Calculated properties

KTlZrF6 [P-31c, trigonal] / HSE06 / calculated smallest direct gap 6.05 eV / calculated E_g (with SOC) 5.84 eV / calculated SOC-corrected minimum direct gap 5.84 eV
Y9Mg4Ir [P63/mmc, hexagonal], 193Ir Mössbauer spectroscopy / r²SCAN / Ir isomer shift δ (vs. Ir metal) 2.78 mm/s
C4H4N4O [P21/c, monoclinic] / r²SCAN+rVV10 shifted to the HSE06 gap / refractive index n at 10° from [100] (λ = 589 nm) 1.54 / n_b(589 nm) 1.68 / refractive index n for 589 nm light polarised at 27° to the c axis 1.75
Ti5Fe3 [P4/mmm, tetragonal] / r²SCAN / D(E_F) 0.72 per eV per atom
HgSbAs [P3m1] / r²SCAN+rVV10 / resistivity × MFP, worst axis 20.5 ×10⁻¹⁶ Ω m²
TlPuBr5 [C2/c, monoclinic] / r²SCAN+rVV10 / Pu local moment 4.03 μ_B
perovskite RbCoF3 / HSE06 / highest Co on-site moment magnitude within atom-centered spheres 2.66 μ_B; vs experiment: RbCoF3 (phase not stated): ordered moment = 3 μB (for Co, 4.2 K)
BaAu11In [C2/m, monoclinic] / r²SCAN / volume 20 A^3/atom
Cs5AsP4S12 [P42/m] / r²SCAN+rVV10 / energy separation between the two highest valence bands 0.00 eV
TlSrF5 [C2/c, monoclinic] / HSE06 / calculated smallest direct gap 4.94 eV / calculated E_g (with SOC) 4.95 eV / calculated SOC-corrected minimum direct gap 4.95 eV
CoV(PO4)2 [P21/m, monoclinic] / r²SCAN+U / second-order elastic constant C44 49.3 GPa / second-order elastic constant C55 46.5 GPa / second-order elastic constant C66 42.0 GPa / second-order elastic constant C15 -12.5 GPa / second-order elastic constant C25 -0.6 GPa / second-order elastic constant C35 -27.5 GPa
Ba2YCoO5 [P21, monoclinic] / r²SCAN+U / distance to the convex hull 77 meV per atom / theoretical density 5.65 g/cm3
C13H18ClNO2S [P-1, triclinic] / r²SCAN+rVV10 shifted to the HSE06 gap / long-wavelength index of refraction 1.70 / electronic contribution to the dielectric constant 2.89 / index of refraction at 589 nm 1.73 / birefringence Δn at long wavelengths 0.175 / birefringence at 589 nm 0.199 / ν_d 35
Y2ScTe4 [C2/m, monoclinic] / r²SCAN+rVV10 / yttrium 4d occupation number per atom 2.0 / scandium 3d occupation number per atom 1.8 / centre of gravity of the occupied Sc 3d states with respect to the Fermi energy -2.71 eV / tellurium 5s occupation number per atom 1.7 / centre of gravity of the occupied Te 5s states with respect to the Fermi energy -11.77 eV / tellurium 5p occupation number per atom 4.6
Sc3PdAl3Ge2 [P-62m, hexagonal] / r²SCAN / zz component of the Sc electric-field-gradient tensor in its principal axis system 0.39 ×10²¹ V/m² / EFG asymmetry parameter η at the Sc site 0.21 / Sc NQCC (absolute value) 2.10 MHz / highest zero-field quadrupole resonance frequency of the Sc nuclei 0.447 MHz / zz component of the Pd electric-field-gradient tensor in its principal axis system -0.50 ×10²¹ V/m² / EFG asymmetry parameter η at the Pd site 0.00
CeTe [Pm-3m] / r²SCAN+rVV10 / avg. Bader vol. (Ce) 24.1 Å^3 / avg. Bader vol. (Te) 34.9 Å^3